B3LYP-D4/C-PCM gives the second transition state in the aqueous oxidation of the Si-Si bond of Si(OH)F-Si on an edge of a ten-atom cage cut from silicon and capped with H, as on a (100) face (a cluster model of silicon) by peracetic acid with HF (3 further explicit waters, etchant at 1 mol/L, its parts already together, multistep oxidation; at this point: H transfer) a length of the Si–Si bond to the leaving group of 2.365 angstrom and a modulus of the imaginary frequency ω<sub>i</sub> of 475 cm⁻¹.